| Compound | System | Method | Remark | Bader effective charge of indium in the ground state [e] | Bader atomic charge q(In) in the core-hole final state, hole charge counted [e] | Bader electrons gained by the adsorbate upon core-hole creation (overestimates the charge transfer) |
|---|---|---|---|---|---|---|
| Ru(0001), with a quarter layer of O in hcp hollows (2×2) | In atom (in CH3In; bonded to C, and to 3 Ru of the surface) of reacted InMe3 (split into CH3In (on Ru) and 2 × CH3 (on Ru)), coverage 0.99 per nm² | r2SCAN on r2SCAN+rVV10 geometries | other products may be lower | 0.89 | 0.91 | 0.98 |